Within r2SCAN+rVV10, I-WCu<sub>2</sub>Se<sub>4</sub> is found to have a net moment of 0.00 μB/atom.
ZnCd<sub>3</sub>S<sub>4</sub> in I-42m, #121 was studied in hybrid DFT (HSE06), where its net moment equals 0.00 μB/atom.
Within r2SCAN+rVV10, NaKO in P4/nmm, #129 is found to have a net moment of 0.00 μB/atom.
Within DFT (r2SCAN), Rh<sub>4</sub>NaGe<sub>6</sub> in I-42m, #121 is found to have a net moment of 0.00 μB/atom.
TeO<sub>3</sub> in R-3c, #167 was studied in hybrid DFT (HSE06), where its net moment equals 0.00 μB/atom.
Within r2SCAN+U, olivine Mn<sub>2</sub>GeO<sub>4</sub> is found to have a net moment of 0.00 μB/atom.
Nb<sub>4</sub>Bi<sub>5</sub>NaO<sub>18</sub> in Cm, #8 was studied in r2SCAN+rVV10, where its net moment equals 0.00 μB/atom.
ThAs in Fm-3m was studied in DFT (r2SCAN), where its net moment equals 0.00 μB/atom.